DFT results

1. In-doped Si (10^15.3 cm⁻³) grown at 1100 °C: VASP (PBEsol with hybrid band edges) log₁₀(p/cm⁻³) 15.29, E$_{A}$ − E$_{V}$ 0.0977 eV, log10 of the compensating charge density in e/cm³ 12.22, dopant chemical potential relative to saturation -0.539 eV
2. tetragonal SbScSr [I4/mmm, #139], face: (0 0 1): r²SCAN+rVV10 mean surface energy of the equilibrium morphology 0.69 J/m2, percentage of total facet area from the dominant form in the equilibrium morphology 47 %, flatness of the minimum-surface-energy crystal shape 1.65, elongation ratio of the Wulff shape 1, formation energy of a 5 nm nanoparticle -0.815 eV atom⁻¹, {001} Wulff area fraction 39 %
3. tetragonal LaSbSe [I4/mmm, #139], (0 0 1) surface plane: r²SCAN+rVV10 electron work function 4.84 eV
4. tetragonal As$_{2}$CsRh$_{2}$ [I4/mmm, #139], (0 0 1) surface plane: PBE E$_{surf}$ 0.23 J/m2
5. monoclinic strontium fluoroberyllate (SrBeF$_{4}$) [P2$_{1}$/c, #14]: r²SCAN ρ 3.88 g/cm3, formation energy ΔE$_{cp}$ relative to the most competing phases 7 meV atom⁻¹, cohesive energy per atom 5.44 eV atom⁻¹
6. KAu3Sn3 [Pmmn], (120) surface: r²SCAN electron work function 3.87 eV
7. hexagonal Cu$_{2}$Y [P6/mmm, #191]: PBE E$_{f}$ -0.26 eV atom⁻¹
8. orthorhombic HNTh [Pnma, #62]: r²SCAN+rVV10 net magnetic moment μ 0.00 μB/atom
9. Ba2FeTiO6 [P4/mmm]: r²SCAN+U ρ 6.24 g/cm3, formation energy ΔE$_{cp}$ relative to the most competing phases 35 meV atom⁻¹, density of states at the Fermi level 0.09 per eV per atom
10. Cu3Mg2TaO6 [C2/m]: r²SCAN ρ 6.07 g/cm3, formation energy ΔE$_{cp}$ relative to the most competing phases 23 meV atom⁻¹, cohesive energy per atom 5.45 eV atom⁻¹
11. InAs–GaAs alloy (47% GaAs) doped with Be to 10^18.8 cm⁻³, grown at 900 °C, anion share 1 and a hydrogen partial pressure of 10^−1 bar, with a post-growth anneal at 400 °C: VASP (PBEsol) log₁₀(p/cm⁻³) 18.81, dopant chemical potential relative to saturation -0.645 eV
12. hexagonal BaRh [P6$_{3}$/mmc, #194], (10$\bar{1}$0) surface plane: r²SCAN electron work function 1.87 eV
13. rhombohedral lithium oxychloride (Li$_{3}$OCl) [R$\bar{3}$m, #166]: r²SCAN volume 12.7 Å^3/atom
14. orthorhombic Cu$_{4}$Dy$_{3}$Ge$_{4}$ [Immm, #71], (1 1 4) surface plane: r²SCAN E$_{surf}$ 1.42 J/m2
15. triclinic Bi$_{2}$O$_{8}$ReY [P$\bar{1}$, #2]: r²SCAN ρ 7.66 g/cm3, formation energy ΔE$_{cp}$ relative to the most competing phases 8 meV atom⁻¹, cohesive energy per atom 5.31 eV atom⁻¹
16. K2S [Fm-3m]: r²SCAN energy gain upon hole self-trapping 0.38 eV, hole polaron level depth (ε$_{pol}$ − E$_{VBM}$) 0.92 eV
17. monoclinic AgInS$_{6}$Sn$_{2}$ [C2/m, #12]: PBEsol volume 22.5 Å^3/atom
18. orthorhombic Ac$_{2}$B$_{4}$Ir$_{5}$ [Fmmm, #69], (0 1 0) surface plane: PBE electron work function 2.67 eV
19. orthorhombic thallium(III) chloride (TlCl$_{3}$) [Pnnm, #58]: HSE06 calculated band-gap energy 2.44 eV
20. hexagonal NaP$_{4}$Rh$_{3}$Tc$_{3}$ [P$\bar{6}$m2, #187]: PBEsol ρ 8.22 g/cm3, density of states at the Fermi level 0.45 per eV per atom
21. monoclinic AcGdLa$_{2}$O$_{6}$ [P2$_{1}$, #4]: r²SCAN calculated min. direct gap 4.48 eV
22. tetragonal Pt$_{2}$Sb$_{2}$Sr [P4/nmm, #129]: r²SCAN net magnetic moment μ 0.00 μB/atom
23. LuFeCoGe2 [I-4m2, No. 119]: r²SCAN largest local moment 2.80 Bohr magnetons, saturation magnetisation μ_0M_s 0.63 T, absolute DOS spin polarization at E$_{F}$ 28 %, energetic preference for ferromagnetism over the lowest-lying alternative ordering 5.8 meV per magnetic atom
24. Li2PdSb [Fm-3m]: r²SCAN ρ 6.47 g/cm3, formation energy ΔE$_{cp}$ relative to the most competing phases 168 meV atom⁻¹, cohesive energy per atom 2.98 eV atom⁻¹, density of states at the Fermi level 0.31 per eV per atom
25. SiO2: α-quartz with 3 C and 1 H added, and 3 Si removed, in charge state +1, structure f3069e: r²SCAN total energy change from the initial state -0.36 eV
26. rutile lead dioxide, (1 1 0) surface plane: r²SCAN+rVV10 VBM depth below vacuum 7.81 eV
27. tetragonal BaGa$_{3}$Ni [I4mm, #107], (1 1 2) surface plane, treated as non-magnetic: r²SCAN E$_{surf}$ 0.73 J/m2
28. orthorhombic CaIO$_{2}$Sb [Cmcm, #63], start: r²SCAN: G0W0 from r²SCAN lowest direct QP gap from one-shot GW starting from r2SCAN 4.73 eV, lowest direct bandgap relative to the fundamental bandgap (one-shot GW from r2SCAN) 0.43 eV
29. trigonal BaFe$_{4}$O$_{7}$ [P312, #149]: r²SCAN+U largest local moment 3.99 Bohr magnetons, saturation magnetisation μ_0M_s 0.00 T, energetic preference for ferromagnetism over the lowest-lying alternative ordering -281 meV per magnetic atom
30. Ho2NiAgSb2(001) slab [P-4m2, No. 115]: learned potential, on a structure that it relaxed and DFT didn't CH$_{3}$ adsorption energy from a machine learning potential (structure relaxed with that potential, not DFT) -0.10 eV
31. hexagonal magnesium boron nitride (Mg$_{3}$BN$_{3}$) [P6$_{3}$/m, #176]: r²SCAN+rVV10 E$_{f}$ -1.06 eV atom⁻¹
32. SmSCl [Pmmn]: vdW-DF-cx E$_{f}$ -2.26 eV atom⁻¹